{"formula": "rhombohedral Bi₂Se₃", "sg": "No. 166", "case": "-4.5% uniaxial strain parallel to [0001]", "xc": "r²SCAN+D3(BJ)", "lowest zone-center optical phonon frequency (negative if imaginary) [1/cm]": 42.57}
{"formula": "SnO₂", "sg": "No. 82", "xc": "DFT-r2SCAN", "lowest zone-center optical phonon frequency (negative if imaginary) [1/cm]": 32.25}
{"formula": "Ag₂Pt₅Pd", "sg": "No. 71", "case": "+1.6% uniaxial strain parallel to [001]", "xc": "PET-OMat-S (machine-learned potential)", "lowest zone-center optical phonon frequency (negative if imaginary) [1/cm]": 64.13}
{"formula": "MgZn2S2Te", "sg": "P3m1", "xc": "DFT-PBEsol", "lowest zone-center optical phonon frequency (negative if imaginary) [1/cm]": 45.44, "κ_l,avg (300 K) [W m⁻¹ K⁻¹]": 8.561, "κ_L (⊥ c, 300 K) [W m⁻¹ K⁻¹]": 9.419, "phonon thermal conductivity along the c-axis at 300 K [W m⁻¹ K⁻¹]": 6.845, "κ_l,avg (300 K, no isotope scattering) [W m⁻¹ K⁻¹]": 8.833}